Computed values

When Pt at an interstitial site in B-Ta2O5 (C2/c, No. 15) is calculated with G0W0 from r2SCAN + r2SCAN relaxation energies (remark: a lower state may be missing; spin-orbit coupling matters here, and is left out; less sure for a partly filled d or f shell; an unsure finite-size correction; the host's gap is unsure; not converged with the cell's size; not checked against measurements), the E(4+/2+) - E_VBM is 2.50 eV.

When ZrAu3 (Pmmn, No. 59) (r2SCAN structure, axes a < c < b) is calculated with LAK, the Sharvin conductance per unit area through the (111) plane is 0.518 ×10¹⁵ S/m².

When a Zn atom (neighbours O at 1.94, 2.02, 2.05, 2.15 and 2.19 Å; nearest metal Ga at 2.75 Å) in InGaZnO4 (amorphous, quench rate = 270 K/ps) (defect-free, quenched sample 8) is calculated with LAK ΔSCF on r2SCAN geometries (remark: not checked against measurements; a learned potential made the glass), the ΔBE(Zn 2p) relative to the Zn mean in the defect-free film is -0.20 eV.

When a Si atom (in CH3Cl2Si; bonded to C and 2 Cl, and to O of the surface) of reacted SiMeCl3 (split into CH3Cl2Si (on O) and Cl (with no bond to the surface)) on a-Al2O3 functionalized with OH at 7.2 groups/nm² (coverage 0.90 per nm²) is calculated with r2SCAN ΔSCF on r2SCAN+rVV10 geometries (remark: not checked against measurements; one small patch, and a learned potential made the glass; the surface is metastable, as it has a lower form; other products may be lower), the core-level Si 2p3/2 binding-energy shift (relative to Si bonded to C and 3 Cl in gaseous SiMeCl3) is -1.53 eV, the initial-state part of the Si 2p3/2 shift (relative to Si bonded to C and 3 Cl in gaseous SiMeCl3) is -0.90 eV and the final-state (screening) part of the Si 2p3/2 shift (relative to Si bonded to C and 3 Cl in gaseous SiMeCl3) is -0.63 eV.

When a Mo atom (in F5Mo; bonded to 5 F, and to 2 W of the surface) of the adsorbed product of the step MoF6 → MoF5* + F* on pristine tungsten (110) substrate (coverage 0.88 per nm²) is calculated with r2SCAN on r2SCAN+rVV10 geometries (remark: the product may have lower forms), the ground-state q_Bader(Mo) is 1.75 e, the atoms-in-molecules (AIM) charge on Mo with the core vacancy present and its charge counted is 1.33 e, the site-resolved Mo spin moment in the electronic ground state is 1.04 μB, the site-resolved Mo spin moment after core-hole creation is -0.01 μB and the ΔN_Bader of the adsorbate (core-hole state minus ground state, overestimates charge transfer) is 1.29.

We ran transition-state theory on rev-vdW-DF2//r2SCAN+rVV10 on (dimethylamino)dimethyl(octyl)silane adsorbed on bare Mo(110) (1.54 nm² cell) (remark: this method missed its lab check on desorption; crowded by its periodic images) and found that its Arrhenius activation energy for molecular desorption (250 °C) is 1.85 eV, its lg(k_des/s⁻¹), molecular desorption, T = 150 °C is -1.0, its lg(k_des/s⁻¹), molecular desorption, T = 250 °C is 3.2, its lg(k_des/s⁻¹), molecular desorption, T = 350 °C is 6.0 and its lg(k_des/s⁻¹), molecular desorption, T = 450 °C is 8.0.

When interstitial Cu in monoclinic HfO2 (P21/c) (charge 0, spin 1/2, about C1 symmetry, nucleus: O with 4 Hf at 2.12 to 2.30 Å, 2.86 Å from the atom with the most spin) is calculated with DD-PBE0 on HSE06 geometries (remark: this charge is never the stable one), the isotropic ¹⁷O hyperfine constant A_iso is -14.4 MHz, the electron–nuclear dipolar coupling constant T for ¹⁷O (A∥ = A_iso + 2T) is -7.67 MHz, the C_Q(¹⁷O) is -0.45 MHz and the local spin population from Voronoi analysis is 0.068 electrons.

We ran DFT (PBEsol) on cation-codoped polar orthorhombic Hf0.5Zr0.5O2 containing Lu (12.5% of cation sites) and Nb (12.5% of cation sites) (stress-free, one quasi-random Hf12Zr12Lu4Nb4O64 cell, uniform polarization reversal through the tetragonal structure) (remark: not checked against measurements) and found that its ferroelectric switching barrier is 43.9 meV per formula unit, its ΔE between final and initial polarization states, E_final − E_initial, with dopants kept on their original sites is -2.6 meV per formula unit and its ½ΔP on switching, c-axis component is 54.7 μC/cm2.

When the gas-phase fragmentation of Pt(OH) into atomic platinum and OH is calculated with ωB97M-V//ωB97X-D3(BJ) (remark: not checked against measurements; a ground state's spin is unsure), the D_0 is 2.93 eV.

We ran HSE06-D3(BJ)//r2SCAN+rVV10 on the reaction SiH4 → SiH3* + H* on dried a-SiO2 with strained, exposed Si sites and 1.4 free OH/nm² (1.45 nm² cell) (remark: not checked against measurements; one patch of a glass that a learned potential made; the slab has a lower form) and found that its E(adsorbed products) − E(separated reactants) is -1.51 eV.

When a Mg atom occupying an As lattice site in As2Se3 (C2/m, No. 12) (on the 4i site with 6 Se neighbours at a mean 2.68 Å) is calculated with hybrid DFT (HSE06), the distance between Mg and its nearest neighbor Se in the +1 charge state is 2.63 angstrom, the off-center distance of the Mg dopant, charge state +1 is 0.36 angstrom, the distance between Mg and its nearest neighbor Se in the -1 charge state is 2.66 angstrom and the off-center distance of the Mg dopant, charge state -1 is 0.12 angstrom.

When the reaction cyclo[C(CH3)(NCH3)N(CH3)Si]* → SiN(C(CH3)(NCH3))(CH3)* on Ru(10-11) is calculated with r2SCAN+rVV10//rev-vdW-DF2 (remark: the same calculation in rev-vdW-DF2 missed its lab check; a pose with a barely broken bond is lower; DFT didn't follow the whole path), the barrier height from the adsorbed reactant to the transition state is 0.52 eV.